Simulation summary

We ran rev-vdW-DF2 on a B dopant on a Te site in cubic Nb3Te (niobium telluride) (space group Pm-3n) (site fraction 1/8) and found that its density of states within about 0.4 eV of the Fermi level is 0.521 states/eV per atom. We ran HSE on the (110) cubic CsLiO4Se surface (space group F-43m) (film thickness 11.5 Å) and found that its ionization energy is 7.46 eV. We ran MGGAC on a Ba dopant on a K site in cubic RbKHgTe (rubidium potassium mercury telluride) (space group F-43m) (site fraction 1/8) (remark: doubtful: the moment doesn't fit the electron count, so bands are partly filled on this k-mesh) and found that its net spin moment of the cell is 0.557 μB and its largest spin moment on one atom is 0.006 μB. We ran DFT-LDA on a neutral missing P atom (site 2 of 4) in monoclinic AsGa6P4Sb (space group Pm) (24-atom supercell, referenced to the pure elements) and found that its formation energy is 2.82 eV. We ran LAK on tetragonal NbV5C4 (niobium vanadium carbide) (space group P4/m) and found that its formation energy is -0.28 eV per atom. When Sn5Ge4Si3 (space group Cm) is calculated with r²SCAN, the density of states within about 0.4 eV of the Fermi level is 0.117 states/eV per atom. When the (010) monoclinic Ba2HPPd surface (space group P2_1/m) (film thickness 4.4 Å) is calculated with DFT-LDA (remark: doubtful: it includes the strain energy of another functional's geometry), the surface energy is 0.64 J/m². When triclinic Ag2AlGaSTe3 (space group P1) is calculated with HSE, the calculated band gap is 1.78 eV.